Computed values

r²SCAN run on Co3NiSi4 [P2_1], +4.5% equibiaxial strain in (100), other strain components zero (remark: doubtful: the average over energy may be far from the value at the Fermi level itself, and can even change the other way) finished: average DOS within approximately ±0.4 eV of the Fermi level = 0.406 states/eV per atom
vdW-DF-cx run on W2Zr2S5Se3 [P3m1], in the unit cell of W2Mo2S5Se3 finished: average DOS within approximately ±0.4 eV of the Fermi level = 0.268 states/eV per atom
LDA run on WCuAl4 [Cmme] finished: average DOS within approximately ±0.4 eV of the Fermi level = 0.516 states/eV per atom
r2SCAN+rVV10 run on HfZr2TiSi8 [Cm] finished: average DOS within approximately ±0.4 eV of the Fermi level = 0.236 states/eV per atom